With TASK on r2SCAN geometries, we obtain for In2O3 (space group Ia-3) with 6.25% of the In atoms replaced by Se (1.9×10²¹ cm⁻³) (neutral dopant in a periodic supercell, site coordinated by 6 O, undoped r2SCAN lattice parameters, site symmetry 1, without SOC) (remark: not checked against measurements; another form is close in energy, and other methods may prefer it) a calculated mean energy of the lowest impurity band in the gap above the valence band edge of 0.09 eV, a calculated low-energy edge of the first impurity band in the forbidden gap, referenced to the valence band edge of 0.05 eV, a calculated E_IB,top − E_VBM for the lowest in-gap impurity band of 0.15 eV, a filling fraction of the lowest-lying in-gap impurity band of 100 %, a fraction on Se of the lowest impurity band in the gap of 0.0 % and a weight on atoms neighboring Se of the lowest impurity band in the band gap of 33 %.
Calculations on Zn2SnO4 (P4122) with Ce on 12.5% of the Sn sites (1.5×10²¹ cm⁻³) (periodic array of neutral dopants, at the undoped r2SCAN lattice, no spin-orbit coupling) with TASK on r2SCAN geometries (remark: not checked against measurements) yield a calculated mean energy of the lowest impurity band in the gap above the valence band edge of 2.43 eV, a calculated low-energy edge of the first impurity band in the forbidden gap, referenced to the valence band edge of 2.43 eV, a calculated E_IB,top − E_VBM for the lowest in-gap impurity band of 2.43 eV, a filling fraction of the lowest-lying in-gap impurity band of 0.0 %, a fraction on Ce of the lowest impurity band in the gap of 99 % and a weight on atoms neighboring Ce of the lowest impurity band in the band gap of 0.0 %.
Calculations on Pmc21 MgZnO2 doped with 2.6×10^21 cm^-3 Zr on Mg sites (12.5% substitution) (chemically ordered alloy, supercell of neutral dopants, lattice constants from undoped r2SCAN, m dopant site, SOC not included) with LAK on r2SCAN geometries (remark: not checked against measurements; the host is distorted throughout the cell; another form is close in energy, and other methods may prefer it) yield a calculated mean energy of the lowest impurity band in the gap above the valence band edge of 0.11 eV, a calculated low-energy edge of the first impurity band in the forbidden gap, referenced to the valence band edge of 0.03 eV, a calculated E_IB,top − E_VBM for the lowest in-gap impurity band of 0.17 eV, a filling fraction of the lowest-lying in-gap impurity band of 100 %, a fraction on Zr of the lowest impurity band in the gap of 0.0 % and a weight on atoms neighboring Zr of the lowest impurity band in the band gap of 3 %.
Calculations on MgZnO2 (Pmc21) with Sn on 12.5% of the Zn sites (2.6×10²¹ cm⁻³) (ordered alloy, periodic array of neutral dopants, at the undoped r2SCAN lattice, no spin-orbit coupling) with DFT (r2SCAN) (remark: not checked against measurements; the host is distorted throughout the cell) yield a calculated mean energy of the lowest impurity band in the gap above the valence band edge of 0.07 eV, a calculated low-energy edge of the first impurity band in the forbidden gap, referenced to the valence band edge of -0.04 eV, a calculated E_IB,top − E_VBM for the lowest in-gap impurity band of 0.13 eV, a filling fraction of the lowest-lying in-gap impurity band of 100 %, a fraction on Sn of the lowest impurity band in the gap of 6 % and a weight on atoms neighboring Sn of the lowest impurity band in the band gap of 20 %.